First-principles data

(11-20)-oriented Sc2N surface (space group No. 166), 9.6 Å film; SOGGA; average DOS within approximately ±0.2 eV of the Fermi level: 1.040 states/eV per atom